First-principles data

| formula | symmetry | theory | remark | formation energy from the elements [eV per atom] |
|---|---|---|---|---|
| HfMg2Pd4ScSr2 | C222 | DFT-PBEsol | - | -0.52 |
| AlGaIn4N6 | P3m1 | optB88-vdW | - | -0.44 |
| LuO4Sb | P2/c | DFT (LDA) | doubtful: it includes the strain energy of another functional's geometry | -2.71 |
| LiHfIrPb | F-43m | PET-OMat-S (machine-learned potential) | - | -0.46 |
| MgSe2Zn | R3m | DFT (LDA) | doubtful: it includes the strain energy of another functional's geometry | -0.92 |
| SSeSr6Te4 | C2/m | MACE-MPA-0 (machine-learned potential) | - | -1.86 |
| Ti4WZn3 | P4/mmm | rev-vdW-DF2 | doubtful: it includes the strain energy of another functional's geometry | -0.17 |
| Al2GaSb3 | P31m | TPSS | doubtful: it includes the strain energy of another functional's geometry | -0.12 |